DFT results

Calculations on a Ti-on-Si substitution (TiSi) in 4H-CSi (4H polytype, quasi-cubic (k) Si site, neutral, 1e20 defects/cm³, 300 K, relaxation-time approximation) with r²SCAN + T-matrix and Boltzmann transport (remark: this method missed its lab check) yield a phonon frequency at 50% cumulative lattice thermal conductivity of 3.3 THz and a phonon mean free path ℓ at which the normalised accumulated κ is 50% of 1100 nm.
Calculations on a Ga-on-Mg substitution (GaMg) in rock-salt MgO (charge +1, no free-carrier scattering, 1e20 defects/cm³, 300 K, relaxation-time approximation) with HSE06 (partly with r²SCAN force constants) + T-matrix and Boltzmann transport (remark: the same calculation in r2SCAN missed its lab check on dopants that give free carriers; the defect's scattering is probably a little low) yield a phonon frequency at 50% cumulative lattice thermal conductivity of 6.2 THz and a phonon mean free path ℓ at which the normalised accumulated κ is 50% of 30 nm.
With HSE06 (partly with r²SCAN force constants) + Boltzmann transport (3- and 4-phonon and isotope scattering), we obtain for zinc-blende AsIn in F-43m (300 K, relaxation-time approximation) a phonon frequency at 10% cumulative lattice thermal conductivity of 0.41 THz, a phonon frequency at 50% cumulative lattice thermal conductivity of 1.2 THz and a phonon frequency at 90% cumulative lattice thermal conductivity of 2.4 THz.
With HSE06 (partly with r²SCAN force constants) + T-matrix and Boltzmann transport, we obtain for interstitial Cu (Cu_i) in cubic BN (charge +1, no free-carrier scattering, 1e20 defects/cm³, 300 K, relaxation-time approximation) (remark: the same calculation in r2SCAN missed its lab check on dopants that give free carriers; the defect's scattering is probably a little low; may not be converged in the phonon mesh; from a small supercell, whose images affect the defect strongly) a phonon frequency at 50% cumulative lattice thermal conductivity of 11 THz and a phonon mean free path ℓ at which the normalised accumulated κ is 50% of 77 nm.
Calculations on a Ge-on-B substitution (GeB) in zinc-blende BP in F-43m (charge +1, no free-carrier scattering, 1e20 defects/cm³, 300 K, relaxation-time approximation) with r²SCAN + T-matrix and Boltzmann transport (remark: this method missed its lab check on dopants that give free carriers) yield a phonon frequency at 50% cumulative lattice thermal conductivity of 3.5 THz and a phonon mean free path ℓ at which the normalised accumulated κ is 50% of 360 nm.
Calculations on an As-on-In substitution (AsIn) in zinc-blende InP in F-43m (charge +2, no free-carrier scattering, 1e20 defects/cm³, 300 K, relaxation-time approximation) with PBEsol (partly with r²SCAN force constants) + T-matrix and Boltzmann transport (remark: the same calculation in r2SCAN missed its lab check on dopants that give free carriers; the defect's scattering is probably a little low) yield a phonon frequency at 50% cumulative lattice thermal conductivity of 1.2 THz and a phonon mean free path ℓ at which the normalised accumulated κ is 50% of 610 nm.
With r²SCAN + T-matrix and Boltzmann transport, we obtain for a Pt-on-In substitution (PtIn) in GaInO4Zn in R3m (ordered model, charge +1, no free-carrier scattering, 1e20 defects/cm³, 300 K, relaxation-time approximation) (remark: this method missed its lab check on dopants that give free carriers; the defect's scattering is probably a little low; the real, disordered material conducts heat much less well) a phonon frequency at 50% cumulative lattice thermal conductivity of 1.7 THz and a phonon mean free path ℓ at which the normalised accumulated κ is 50% of 220 nm.
With PBEsol (partly with r²SCAN force constants) + T-matrix and Boltzmann transport, we obtain for a substitutional Pt atom (PtGe) in Ge-I (neutral, 1e20 defects/cm³, 300 K, relaxation-time approximation) (remark: the same calculation in r2SCAN missed its lab check; rough, as its electronic state depends on the k-points; the host's gap nearly or wholly closes in this functional; rough, as an atom is too loosely held to be harmonic; the force constants are rough) a phonon frequency at 50% cumulative lattice thermal conductivity of 2.4 THz and a phonon mean free path ℓ at which the normalised accumulated κ is 50% of 45 nm.